First-principles data

Formula  System  Functional  Remark  Result
reduced-density amorphous InGaZnO4 (ρ = 5.53 g cm⁻³)  Ga atom (bonded to 4 O; 3.74 Å from the defect) at interstitial H (charge -1; as a hydroxyl; nearest metals In at 2.6 Å, In at 2.7 Å, In at 2.9 Å, Ga at 3.1 Å and In at 3.3 Å)  DFT (r2SCAN)  such values missed their lab check; a learned potential made the glass; metals trap two of the electrons, and in HSE06 such forms are almost never as stable as charge +1  ⁷¹Ga QCC (C_Q) -22.9 MHz; EFG asymmetry parameter η 0.47
am-Ga2O3  Ga atom (bonded to 4 O; 3.62 Å from the defect) at an O vacancy holding two H (charge +2; as one H on metal and a hydroxyl; the missing O was bonded to 3 Ga; nearest metals Ga at 1.8 Å, Ga at 1.8 Å, Ga at 2.6 Å, Ga at 3.1 Å and Ga at 3.5 Å)  LAK on r2SCAN geometries  such values missed their lab check; a learned potential made the glass  ⁷¹Ga QCC (C_Q) -13.4 MHz
amorphous oxide of In and Ga in the atomic ratio 1:1  Ga atom (bonded to 4 O; 3.60 Å from the defect) at interstitial H (charge -1; as H on metal; nearest metals In at 1.7 Å, In at 2.0 Å, Ga at 3.2 Å, Ga at 3.5 Å and In at 3.5 Å)  LAK on r2SCAN geometries  such values missed their lab check; a learned potential made the glass; usually not the lowest form at this charge; includes a lasting rearrangement of the glass  ⁷¹Ga QCC (C_Q) 20.2 MHz
amorphous multicomponent oxide with In, Ga and Zn cations in a mole ratio of 1:3:2  Ga atom (bonded to 4 O at 1.86 to 1.90 Å), quenched sample no. 2, free of defects  DFT (r2SCAN)  such values missed their lab check; a learned potential made the glass  ⁷¹Ga QCC (C_Q) -16.9 MHz; EFG asymmetry parameter η 0.67